First-principles data

We ran DFT (PBE) on Gd<sub>9</sub>C<sub>2</sub>O<sub>6</sub>Cl<sub>2</sub> (R-3m) and found that its atomic volume is 17.6 Å³/atom.
When Rb<sub>2</sub>MgHfS<sub>4</sub> (I-42m) is calculated with r2SCAN+rVV10, the atomic volume is 26.6 Å³/atom.
When chalcopyrite InAlAs<sub>2</sub> is calculated with r2SCAN+rVV10, the heat of formation is -0.48 eV atom⁻¹.
We ran DFT (PBEsol) on RbNaBe<sub>2</sub>F<sub>6</sub> (P2<sub>1</sub>) and found that its ρ<sub>calc</sub> is 2.64 g cm⁻³.